[DFT (r2SCAN)] Na6Mn5Te8 (space group C2) (remark: the magnetic order is undecided): maximum on-site magnetic moment = 4.34 μB, spontaneous magnetization = 0.10 T, E(lowest non-FM order) − E(FM) = -211.5 meV per magnetic atom